Simulation summary

According to AM05, Ba2 Cu1 Hg1 (R3m) has an electronic density of states near the Fermi level (within about 0.2 eV) of 0.742 states/eV per atom, an average band velocity magnitude at E<sub>F</sub> of 4.323 10⁵ m/s and a C44 of 1.49 GPa. According to vdW-DF2, RhCu3 (I4/mmm) has an electronic density of states near the Fermi level (within about 0.2 eV) of 0.726 states/eV per atom and an average band velocity magnitude at E<sub>F</sub> of 1.934 10⁵ m/s. At the hybrid DFT (HSE06) level, Ag5 Ti1 (P-62m) shows an electronic density of states near the Fermi level (within about 0.2 eV) of 0.631 states/eV per atom. At the BEEF-vdW level, Pt1 Rh1 Ta1 Zn1 (I-4m2) shows an electronic density of states near the Fermi level (within about 0.2 eV) of 0.396 states/eV per atom and an average band velocity magnitude at E<sub>F</sub> of 2.858 10⁵ m/s. According to WC, Cu3 Si2 (C2/m) (constrained to the Cu<sub>3</sub>Ga<sub>2</sub> lattice) has an electronic density of states near the Fermi level (within about 0.2 eV) of 0.314 states/eV per atom. At the MS-PBEl level, C5 Ti4 W1 (I4/m) shows an electronic density of states near the Fermi level (within about 0.2 eV) of 0.264 states/eV per atom. At the PBEsol+SOC level, CrNi5 (P-62m) shows an electronic density of states near the Fermi level (within about 0.2 eV) of 1.613 states/eV per atom, a largest on-site spin moment of 0.988 μB and a magnitude of the largest atomic orbital magnetic moment of 0.008 μB. At the DFT (r2SCAN) level, Sb1 Y1 Zn5 (P4/mmm) shows an electronic density of states near the Fermi level (within about 0.2 eV) of 0.424 states/eV per atom. At the HISS level, Ga3 La1 Sc2 (P4/mmm) ((001) plane strained biaxially by +0.8%) shows an electronic density of states near the Fermi level (within about 0.2 eV) of 0.366 states/eV per atom, a strain energy E<sub>s</sub> of 1.032 meV atom⁻¹ and a mean in-plane stress σ<sub>∥</sub> (positive = tensile) of 0.900 GPa. According to DFT (r2SCAN), As1 Ba1 Ge1 Rh2 (I4mm) ((001) plane strained biaxially by +3%) has an electronic density of states near the Fermi level (within about 0.2 eV) of 0.581 states/eV per atom, a strain energy E<sub>s</sub> of 17.58 meV atom⁻¹ and a mean in-plane stress σ<sub>∥</sub> (positive = tensile) of 3.856 GPa. According to PBEsol+SOC, Cu2 Ni1 Sn2 (P-6m2) has an electronic density of states near the Fermi level (within about 0.2 eV) of 0.274 states/eV per atom. At the DFT (PBEsol) level, Si4 Ta2 Ti1 W1 (Pmm2) shows an electronic density of states near the Fermi level (within about 0.2 eV) of 0.436 states/eV per atom.